First-principles data

Compound  Symmetry  System  Functional  Remark  Result
Mo$_4$Co$_3$  #191  vanadium at the Mo position (14-fold site), 25% V doping  LDA  doubtful  density of states within about 0.4 eV of the Fermi level 0.975 states/eV per atom
Ti$_5$Pd$_3$  #123  neutral Pd-on-Ti antisite defect (Pd$_{\mathrm{Ti}}$) (site 3 of 3), Ti-rich limit, 32-atom supercell  PBEsol  -  formation energy 1.42 eV
MgB7  Imma  -  PBEsol  -  formation energy -0.14 eV per atom
ordered Hf$_{0.5}$Zr$_{0.5}$Ta$_2$  #216  Na at the Hf position (Na$_{\mathrm{Hf}}$), sublattice concentration 1/4  TASK  -  density of states within about 0.4 eV of the Fermi level 1.191 states/eV per atom
RhCu4Al5  -  (110) film, about 9 Å thick ({310} on the underlying cubic axes)  AM05  -  work function 4.03 eV
Hf$_3$PTe$_3$  #11  I at the Te position (I$_{\mathrm{Te}}$) (4-fold site), sublattice concentration 1/12  r2SCAN+D3(BJ)-ATM+SOC  -  density of states within about 0.4 eV of the Fermi level 0.358 states/eV per atom
TiVRhGa(110)  #216  10.8 Å thick film  r2SCAN+D3(BJ)-ATM  -  surface energy 2.46 J/m²
Hf$_2$Ta$_3$Sb$_4$  #8  -  MS1  doubtful: it includes the strain energy of another functional's geometry  formation energy -0.25 eV per atom